- V_N–Cl pair near the SiO2/GaN heterointerface on the polar faces, distance from interface 1 1.3 Å, within GaN, (0001) Ga-face in contact with SiO2: HISS (remark: one site in one model; the defect moves or rebonds away from this site; includes a wider rearrangement of the stack; not checked against measurements) Eb(Cl) at constant q = 0 (vs. free Cl atom, Eb > 0 means bound) 2.26 eV, Cl binding energy relative to the gas-phase atom (positive when bound, electron chemical potential at the GaN CBM) 1.75 eV
- HfZrO4 [Pc], Ga on Hf's site next to Si on Hf's site, polar orthorhombic phase, Hf and Zr in alternate (001) planes, charge 0, spin 1/2, about C1 symmetry, nucleus: Zr with 7 O at 2.04 to 2.33 Å, 3.45 Å from the atom with the most spin: r2SCAN on HSE06 geometries (remark: a lower, rearranged state exists; the isotropic part is numerically unsure by about 3 MHz; the isotropic part lacks core polarization; in a test radical the isotropic part was over 25% off the all-electron value) isotropic ⁹¹Zr HFCC 4.16 MHz
- TiSi2 (titanium silicide) [Fddd, No. 70], free-standing wire, 1.57 nm across and running along [100],, axes chosen so that a < b < c, 66-atom Ti22Si44 repeat unit: PBEsol on rescaled r2SCAN geometries (remark: this method missed its lab check on elements' work functions; partly reconstructed from the ideal cut) work function 4.31 eV
- the reaction Ni(CH2CHCH2)(Cp)* + H* → Ni(CH2CHCH2)* + CpH* on Si-terminated NiSi2(111) precovered with 5.2 H per nm², 1.15 nm² cell: RPBE//rev-vdW-DF2 (remark: the barrier may be too high, as the path starts above the reactants' lowest state; the barrier may be too low, as DFT didn't follow the whole path; a lower path may have been missed; DFT didn't follow the whole path) activation energy Ea (reference: reactants adsorbed separately) 1.39 eV
- aqueous cleavage of the Si-Si bond of Si(OH)F-Si on an edge of a ten-atom cage cut from silicon and capped with H, as on a (100) face (a cluster model of silicon) by acid hydrolysis with H3O⁺, 3 added explicit waters, c(etchant) = 1 mol/L, along the associative path: r2SCAN-D4/SMD//B3LYP-D4 (remark: this method missed its lab check; the change with temperature is unreliable; probably too high, as the hydronium must stay beside the bond) decadic logarithm of the Eyring–Polanyi rate per bond in s⁻¹ at 80 °C with etchant at 1 mol dm⁻³ -6.3, decadic logarithm of the Eyring–Polanyi rate per bond in s⁻¹ at 160 °C with etchant at 1 mol dm⁻³ -4.8
- gaseous SiCl3(NCO), name: trichloro(isocyanato)silane: G0W0@ωB97X-D3(BJ)//ωB97X-D3(BJ) electron binding energy of occupied level 1, numbered downward from the highest with degenerate levels taken together 11.9 eV, electron binding energy of occupied level 2, numbered downward from the highest with degenerate levels taken together 12.0 eV, electron binding energy of occupied level 3, numbered downward from the highest with degenerate levels taken together 12.2 eV, electron binding energy of occupied level 4, numbered downward from the highest with degenerate levels taken together 12.8 eV, electron binding energy of occupied level 5, numbered downward from the highest with degenerate levels taken together 13.3 eV, electron binding energy of occupied level 6, numbered downward from the highest with degenerate levels taken together 15.2 eV
- wurtzite AlN with Si on 6.25% of the cation sites and compensating vacancies on 2.08% of the cation sites, (0001) film at +2% biaxial strain, one quasi-random Al44Si3N48 cell, lowest unconstrained path found for polarization reversal in 48 formula units: r2SCAN+rVV10 (remark: not checked against measurements) transition-state energy for polarization switching, relative to the initial polar state 65.4 meV per formula unit
- amorphous phase of In-Ga-Zn-O with 2:1:1 cation stoichiometry, H atom (neighbours Ga at 1.53 Å (which has 3 O); nearest O at 2.14 and 2.80 Å) at an O vacancy with one H 3.1 Å away (charge -1; as H on metal; the missing O was bonded to 1 Ga and 2 Zn; the metals nearest to the vacant site are Zn at 1.6 Å, Ga at 1.6 Å, Zn at 2.2 Å, Zn at 2.6 Å and In at 3.3 Å): HSE06 on r2SCAN geometries (remark: such values missed their lab check, which had only other elements; a learned potential made the glass; the structure isn't a minimum in HSE06; it may ionize in a larger cell; metals trap two of the electrons, and in HSE06 such forms are almost never as stable as charge +1) ²H QCC (C_Q) 0.079 MHz, quadrupole asymmetry parameter η 0.12
- hydroxylated α-cristobalite SiO2(101) (single silanols, 4.9 OH/nm²), reaction O-AlMeCl* + NH3 → O-AlMe(NH2)* + HCl (co-reactant's ligand exchange; following O-H* + AlMe2Cl → O-AlMeCl* + CH4; the grafted Al is bonded to one O and one OH of the surface), 1.63 nm² supercell: HSE06-D3(BJ)//r2SCAN+rVV10 (remark: not checked against measurements) reaction energy ΔE at the best site sampled, with reactants and products at infinite separation 0.83 eV
- β-Si3N4(10-10) surface terminated with 4.5 NH2 and 4.5 NH per nm², band of the N-H stretch of hydrogen-bonded NH2 bonded to Hf and Si (one mode per cell) at the reacting site after the step N-H* + Hf(NMe2)4 → N-Hf(NMe2)3* + HNMe2, cell area 1.3 nm²: r2SCAN+rVV10 (remark: such values missed their lab check in r2SCAN+rVV10; the product may have lower forms) harmonic frequency 3149 1/cm, harmonic frequency with H replaced by D 2294 1/cm
- gas-phase oxidative addition of NH3 to IrH(PF3)3 to form IrH2(NH2)(PF3)3: ωB97M-V//ωB97X-D3(BJ) (remark: this method missed its lab check on transition metals' reaction enthalpies; a species has a lower, rearranged form; strong spin-orbit coupling is left out; the path may end in a higher isomer of the product; a species is a high-lying triplet, not what would really form) ΔHr(T = 298 K) 236.8 kJ/mol, free enthalpy of reaction ΔrG at 100 °C and 1 bar 289.6 kJ/mol, free enthalpy of reaction ΔrG at 200 °C and 1 bar 303.7 kJ/mol, free enthalpy of reaction ΔrG at 300 °C and 1 bar 317.5 kJ/mol, free enthalpy of reaction ΔrG at 400 °C and 1 bar 331.1 kJ/mol
- gaseous MoBrCl4: ωB97M-V//ωB97X-D3(BJ) ground-state spin multiplicity (2S+1) 2